Simulation summary

PBEsol run on Mo4Cr3 [I4/mmm, tetragonal] (remark: without LO-TO splitting) finished: highest phonon wavenumber at q = 0 (without LO–TO splitting) = 291 cm-1
LDA run on ZrTi2SnSe8 [C2/m, monoclinic], neutral Se vacancy defect (next to 1 Sn, 1 Ti and 1 Zr), 36-atom supercell, elemental reference states finished: formation energy = 1.29 eV
r2SCAN run on Hf2ZrNbN4 [I-4m2, tetragonal], neutral N interstitial, cell size N_atoms = 32 finished: D(E) averaged from about 0.4 eV below to about 0.4 eV above EF = 0.321 states/eV per atom
TM run on BaCaCdAs2 (100) surface [Cmc2_1, orthorhombic], 8.8-Å-thick slab finished: E_vac − E_CBM = 2.97 eV
SG4 run on In2Al3P3As2 [Cm, monoclinic] finished: ΔEf = -0.32 eV atom⁻¹
HSE06 run on Pd7CuP2 (100) surface [I4/mmm, tetragonal], 3.9-Å-thick slab finished: calculated electronic band gap = 0.00 eV
BEEF-vdW run on FeIn2Se4 [I-4], Cu substituting for Fe, 1 in 5 (remark: doubtful: it includes the strain energy of another functional's geometry) finished: substitution energy E_sub = -0.26 eV
optB88-vdW run on ZnSiSb2 [I-42d], (110) surface, 12.8 Å film finished: calculated smallest direct gap = 0.652 eV